{"formula": "P-for-Al substitution at the CSL interface of Al₃Sc(111) and WC-type TaN(0001) (Ta-terminated)", "case": "1 solute per 0.87 nm², 1:4 surface unit cell match, twist angle 0°, TaN strain -1.6% and -1.6%", "xc": "r²SCAN", "remark": "not checked against measurements; an idealized interface, with no sites tried inside the TaN; the host has moments that may be an artifact; the conductor would break within itself first", "free-surface segregation energy from a substitutional site in bulk Al3Sc (negative if bound) (solute on the TaN fracture surface) [eV]": -1.82}
{"formula": "S substituting for Al at the coincidence interface of Al3Sc(111) with Si-terminated 3C-SiC(111)", "case": "1 solute per 1.16 nm², 4:13 surface unit cell match, twist angle 13.9°, SiC strain 4.1% and 4.1%", "xc": "r²SCAN", "remark": "not checked against measurements; an idealized interface, with no sites tried inside the SiC; the conductor would break within itself first", "free-surface segregation energy from a substitutional site in bulk Al3Sc (negative if bound) (solute on the Al3Sc fracture surface) [eV]": -1.86}
{"formula": "Al_Sc substitutional defect at the Al₃Sc(111)/Ti(0001) coincidence-lattice interface", "case": "1 antisite/0.87 nm², supercell matching 1:4 surface cells, rotation θ = 0°, ε(Ti) = -1.6%, -1.6%", "xc": "r²SCAN", "remark": "not checked against measurements; an idealized interface, with no sites tried inside the Ti; the conductor would break within itself first", "free-surface segregation energy from a substitutional site in bulk Al3Sc (negative if bound) (antisite atom on the Al3Sc fracture surface) [eV]": -0.88}
{"formula": "Cl substituting for Al at the coincidence interface of Al₃Sc(111) with Ti-terminated TiN(111)", "case": "1 solute per 0.87 nm², 1:4 surface unit cell match, twist angle 0°, TiN strain -3.4% and -3.4%", "xc": "r²SCAN", "remark": "not checked against measurements; an idealized interface, with no sites tried inside the TiN; the conductor would break within itself first", "free-surface segregation energy from a substitutional site in bulk Al3Sc (negative if bound) (solute on the TiN fracture surface) [eV]": -4.07}